Calculated properties

HSE06 hybrid DFT run on 4H-SiC (P63mc), Fe on C's site, 4H polytype, quasi-cubic (k) C site, charge +2, 2 unpaired electrons, Fe relaxed off the site (remark: from a small supercell, whose images affect the defect strongly) finished: interatomic distance from Fe to each of its 2 nearest Si among the neighbours of Fe and of its original site = 2.15 angstrom, Fe–Si bond-stretching force constant k (2 closest Si among the neighbours of Fe and of its original site) = 12.5 eV/Å², interatomic distance from Fe to its 3rd nearest Si among the neighbours of Fe and of its original site = 2.16 angstrom, radial force constant for the 3rd shortest Fe–Si contact (counting Si atoms neighbouring Fe or its unrelaxed site) = 11.3 eV/Å², shortest Fe–C distance among the neighbors of Fe and of its initial site = 2.27 angstrom, Fe–C stretching force constant for the nearest C among the neighbors of Fe and of its initial site = 2.8 eV/Å²
HSE06 hybrid DFT run on zinc-blende GeSi (F-43m), Fe on Ge's site, ordered model, charge -1, 1 unpaired electron (remark: rough, as its electronic state depends on the k-points) finished: minimum iron–silicon separation r_min = 2.32 angstrom, Fe–Si stretching force constant for the nearest Si atom = 6.8 eV/Å², d(Fe–Si) for the 2nd–4th nearest Si atoms = 2.33 angstrom, Fe–Si stretching force constant for the 2nd to 4th nearest Si atoms = 5.6 eV/Å²